DFT results

formula, symmetry, system, method, remark, magnetic-ion contribution to the states at the poorer edge of that gap [%]
ordered K0.5Na0.5NiO2, C2/m, "double counting: following, kelvin: 600", PBEsol+DMFT at 600 K, -, 49
Na3CoO3, P-1, -, PBEsol+DMFT at 600 K, -, 75
Li2CrO3, Ama2, "double counting: following, kelvin: 600", PBEsol+DMFT at 600 K, -, 67
MoCl4, P2/c, "double counting: following, kelvin: 600", PBEsol+DMFT at 600 K, -, 0.0
Ta2NiSr3O9, P-3m1, -, PBEsol+DMFT at 600 K, -, 1
NaNiO2, P21/c, "double counting: following, kelvin: 600", PBEsol+DMFT at 600 K, -, 0.0
Fe2Pr2O3Se2, I4/mmm, -, PBEsol+DMFT at 600 K, 4f levels left out, 50
NiZnLa3SrO8, Cm, "double counting: following, kelvin: 600", PBEsol+DMFT at 600 K, -, 44
MnRb2Cl5, P4/nmm, "double counting: following, kelvin: 600", PBEsol+DMFT at 600 K, -, 43
NiPO4 (nickel(III) phosphate), C2/c, "double counting: following, kelvin: 600", PBEsol+DMFT at 600 K, -, 52
Cu2CaO3, Cmmm, "double counting: following, kelvin: 600", PBEsol+DMFT at 600 K, -, 63
FeTi2O6, P42/mnm, "double counting: following, kelvin: 600", PBEsol+DMFT at 600 K, -, 41
Mn3O4 (manganomanganic oxide), R-3m, "double counting: following, kelvin: 600", PBEsol+DMFT at 600 K, -, 50
MoTiCl6, P312, "double counting: following, kelvin: 600", PBEsol+DMFT at 600 K, -, 77
CoAs2O7, C2, "double counting: following, kelvin: 600", PBEsol+DMFT at 600 K, -, 67
VMnMgTe3, P-6c2, "double counting: following, kelvin: 600", PBEsol+DMFT at 600 K, -, 27
FeNa2Se2, Ibam, "double counting: following, kelvin: 600", PBEsol+DMFT at 600 K, -, 76
CrSr2O3Br, P4/nmm, -, PBEsol+DMFT at 600 K, -, 76
Pb2Mn3(HPO4)2(PO4)2, P21/c, -, PBEsol+DMFT at 600 K, -, 0.0